Computed values

Calculations on an O atom (bonded to 2 In and 2 Zn; 3.35 Å from the defect) at interstitial H (charge -1; as H on metal; nearest metals Ga at 1.7 Å, In at 1.9 Å, Zn at 2.7 Å, In at 3.1 Å and Zn at 3.2 Å) in amorphous oxide with a metal composition of In:Ga:Zn = 1:1:2 with LAK on r2SCAN geometries (remark: such values missed their lab check; a learned potential made the glass; usually not the lowest form at this charge) yield a quadrupole coupling C_Q of ¹⁷O of -1.72 MHz. With r2SCAN + T-matrix and Boltzmann transport, we obtain for a Mn dopant on an Al site in wurtzite AlN (within the relaxation time approximation at 300 K, 1 × 10^20 defects per cm^3, each with charge +2 and 2 unpaired electrons, no scattering by free carriers) (remark: this method missed its lab check on dopants that give free carriers; the defect's scattering is probably a little low; leaves out scattering by the defect's spin or reorientation) a phonon frequency (below which 50% of the heat is carried) of 3.5 THz and a phonon mean free path (below which 50% of the heat is carried) of 590 nm. With rev-vdW-DF2, we obtain for Mo(N(CH3)2) adsorbed on Mo(110) a shortest bond from adsorbate Mo to surface Mo of 2.41 Å, a shortest bond from adsorbate N to surface Mo of 2.21 Å, a Mo-N bond length within the adsorbate of 2.14 Å and a C-N bond length within the adsorbate of 1.47 Å. Calculations on the reaction Ru(EtCp)2 → C14H17Ru* + H* (by C-H scission; Ru(EtCp)2 = bis(ethylcyclopentadienyl)ruthenium) at a full inhibitor layer of aniline (bound by aniline → C6H6N* + ½ H2; 2.0 per nm²), less one molecule per cell, on clean tungsten (110) surface (1.48 nm² periodic slab, gas held at 10 Pa) with transition-state theory on optB88-vdW//r2SCAN+rVV10 (remark: not checked against measurements; with estimated vibrations) yield a log10 of the net rate per site in s⁻¹, ignoring competing reactions (150 °C) of 4.2, a log10 of the net rate per site in s⁻¹, ignoring competing reactions (250 °C) of 4.1 and a log10 of the net rate per site in s⁻¹, ignoring competing reactions (350 °C) of 4.1. Calculations on SrPdGa3 [Cmcm] (DFT-r2SCAN optimised structure, c0 < a0 < b0) with PBEsol yield a product ρλ of resistivity and mean free path (constant mean free path, along a) of 19.0 ×10⁻¹⁶ Ω m², a product ρλ of resistivity and mean free path (constant mean free path, along b) of 25.6 ×10⁻¹⁶ Ω m², a product ρλ of resistivity and mean free path (constant mean free path, along c) of 18.0 ×10⁻¹⁶ Ω m² and a product ρλ of resistivity and mean free path (constant mean free path, from the conductivity's mean over directions) of 20.4 ×10⁻¹⁶ Ω m². Calculations on wurtzite AlN with Sc on 16.7% of the cation sites, with the dopants filling adjacent basal planes in turn (stress-free, Al40Sc8N48 cell) with PBEsol yield a static permittivity perpendicular to c (at fixed strain) of 9.31 and a static permittivity along c (at fixed strain) of 10.80. With ωB97X-D3(BJ), we obtain for gaseous PtMe3⁺ (singlet, cation of: trimethylplatinum) a Hirshfeld charge on the Pt atom of 0.65 e and a Hirshfeld charge on each methyl ligand of 0.12 e. With HSE06 on r2SCAN+rVV10 geometries, we obtain for wurtzite-structure Al0.75Sc0.25N with 12.5% of its cation sites occupied by Gd (no applied stress, one quasirandom Al30Sc12Gd6N48 supercell, lowest-energy route found for polarity inversion of 48 f.u., path unconstrained) (remark: not checked against measurements) a switching barrier of 44.6 meV per formula unit. With ωB97M-V//PBE0-D3(BJ), we obtain for the gas-phase reaction GeCl3(O2CH) → GeHCl3 + CO2 (remark: not checked against measurements) a reaction enthalpy at 298 K of -0.3 kJ/mol, a Gibbs energy of reaction at 298 K and 1 bar of -42 kJ/mol, a Gibbs energy of reaction at 500 K and 1 bar of -71 kJ/mol and a Gibbs energy of reaction at 700 K and 1 bar of -101 kJ/mol. With RPBE, we obtain for Cl at the Σ7 (321)[-111] symmetric tilt grain boundary in fcc Ir (1.21 solute atoms per nm²) (remark: the same calculation in r2SCAN missed its lab check) a segregation energy from its most stable site in bulk Ir (negative if bound) (most stable site) of -2.05 eV. With RPBE-D3//r2SCAN+rVV10, we obtain for atomic F adsorbed on α-cristobalite SiO2(101) with 4.9 Cl per nm² (coverage 0.61 per nm², reacted: on 1 Si, Cl came loose from the slab, and in the surface 1 Si-Cl bond opened) (remark: not checked against measurements; other products may be lower) a reactive adsorption energy from the gas (negative if exothermic) of -2.20 eV. With r2SCAN on HSE06 geometries, we obtain for B on Si's site next to C on N's site in β-Si3N4 [P63/m] (charge +1, spin 1/2, on the N site with 3 Si at a mean 1.73 Å, about C1 symmetry, nucleus: B with 3 N at 1.47 to 1.50 Å, part of the defect, 2.72 Å from the atom with the most spin) (remark: in a test radical the isotropic part was over 25% off the all-electron value) an isotropic ¹¹B hyperfine coupling a of -1.11 MHz and an axial ¹¹B hyperfine coupling b (A∥ = a + 2b) of 0.85 MHz. Calculations on Ir_2 cluster on the clean IrO2(110) surface (lowest-energy flat-lying configuration) with r2SCAN+rVV10 (remark: the thin slab distorts) yield a shortest Ir-Ir distance within the cluster of 2.41 Å, a shortest distance to a surface O atom of 1.93 Å, a net Bader charge on the cluster of 0.87 e, a net Hirshfeld spin moment on the cluster of 0.8 μB and an adhesion energy against the free cluster frozen in this shape (positive if bound) of 7.12 eV. With r2SCAN on HSE06 geometries, we obtain for a Mg dopant on a Ga site in monoclinic Ga2O3 (charge +1, spin 1, on the Ga site with 6 O at a mean 2.00 Å, about C1 symmetry, nucleus: Ga with 4 O at 1.81 to 1.90 Å, 3.34 Å from the atom with the most spin) (remark: the isotropic part lacks core polarization; in a test radical the isotropic part was over 25% off the all-electron value) an isotropic ⁶⁹Ga hyperfine coupling a of -31.6 MHz and an axial ⁶⁹Ga hyperfine coupling b (A∥ = a + 2b) of -0.64 MHz. With LAK + Landauer transport, we obtain for S at the asymmetric 61.9° grain boundary (1 -5 5)/(-7 -1 1) (Σ17) in fluorite CoSi2 (lowest arrangement found, 3.96 solute atoms per nm²) (remark: the same calculation in r2SCAN missed its lab check on pure metals' clean boundaries; the solute changed the boundary's structure; may not be converged) a specific resistance added to the clean boundary's of -0.11 fΩ m², a specific resistance of 2.98 fΩ m², a mean electron reflection probability (incident from the (1 -5 5) grain) of 70.4 %, a mean electron reflection probability (incident from the (-7 -1 1) grain) of 70.0 % and a Landauer conductance per area of 0.2355 ×10¹⁵ S/m². With LDA + Kubo-Greenwood on PBEsol geometries, we obtain for randomly distributed substitutional Al on Ta sites in Ta2N [P-3m1] (mean over directions with stationary atoms, defect-to-lattice-site ratio 12.1:100, or 18% of the tantalum positions) (remark: not checked against measurements) a residual resistivity of 100 μΩ cm and a residual resistivity per defect concentration of 8.2 μΩ cm per % of sites.